Calculated properties

In-Ga-Bi compound In₄GaBi₂ (Cmmm, orthorhombic) | r2SCAN+rVV10 | electric field gradient Vzz at Ga -1.33 ×10²¹ V/m² | asymmetry parameter of the electric field gradient at Ga 0.12 | absolute value of eQV_zz/h at the gallium nucleus 5.51 MHz | highest-frequency Ga NQR line 2.76 MHz | electric field gradient Vzz at Bi 15.9 ×10²¹ V/m² | asymmetry parameter of the electric field gradient at Bi 0.80
V-Ni-Pd compound V₂Ni₆Pd (C2/m, monoclinic) | r²SCAN | electric field gradient Vzz at V 1.19 ×10²¹ V/m² | asymmetry parameter of the electric field gradient at V 0.01 | absolute value of eQV_zz/h at the vanadium nucleus 1.49 MHz | highest-frequency V NQR line 0.320 MHz | electric field gradient Vzz at Pd -10.3 ×10²¹ V/m² | asymmetry parameter of the electric field gradient at Pd 0.24
ruthenium gallium germanide Ru₂GaGe (P4/mmm, tetragonal) | r²SCAN | electric field gradient Vzz at Ru -0.18 ×10²¹ V/m² | asymmetry parameter of the electric field gradient at Ru 0.00 | absolute value of eQV_zz/h at the ruthenium nucleus 1.98 MHz | highest-frequency Ru NQR line 0.595 MHz | electric field gradient Vzz at Ga 0.96 ×10²¹ V/m² | asymmetry parameter of the electric field gradient at Ga 0.00
SrNiCuSi2 (I-4m2) | r²SCAN | electric field gradient Vzz at Sr -0.55 ×10²¹ V/m² | asymmetry parameter of the electric field gradient at Sr 0.00 | absolute value of eQV_zz/h at the strontium nucleus 4.03 MHz | highest-frequency Sr NQR line 0.672 MHz | electric field gradient Vzz at Ni 0.12 ×10²¹ V/m² | asymmetry parameter of the electric field gradient at Ni 0.00
Pu₂Br₂Cl₃ (C2/m, monoclinic) | r2SCAN+U | electric field gradient Vzz at Br 7.67 ×10²¹ V/m² | asymmetry parameter of the electric field gradient at Br 0.65 | absolute value of eQV_zz/h at the bromine nucleus 57.2 MHz | highest-frequency Br NQR line 30.6 MHz
Ba-La-Pd-Zn compound BaLaPd₂Zn₂ (P3̄m1, trigonal) | r²SCAN | electric field gradient Vzz at Zn 7.42 ×10²¹ V/m² | asymmetry parameter of the electric field gradient at Zn 0.00 | absolute value of eQV_zz/h at the zinc nucleus 21.9 MHz | highest-frequency Zn NQR line 6.56 MHz
strontium lanthanum copper oxide SrLa₂Cu₂O₆ (I4/mmm, tetragonal) | r2SCAN+U | electric field gradient Vzz at Sr -6.42 ×10²¹ V/m² | asymmetry parameter of the electric field gradient at Sr 0.00 | absolute value of eQV_zz/h at the strontium nucleus 47.4 MHz | highest-frequency Sr NQR line 7.90 MHz | electric field gradient Vzz at La -18.9 ×10²¹ V/m² | asymmetry parameter of the electric field gradient at La 0.00
strontium bismuth zirconium oxide Sr₂BiZrO₆ (P2₁/c, monoclinic) | r²SCAN | electric field gradient Vzz at Sr -5.14 ×10²¹ V/m² | asymmetry parameter of the electric field gradient at Sr 0.07 | absolute value of eQV_zz/h at the strontium nucleus 37.9 MHz | highest-frequency Sr NQR line 6.31 MHz | electric field gradient Vzz at Bi 3.58 ×10²¹ V/m² | asymmetry parameter of the electric field gradient at Bi 0.96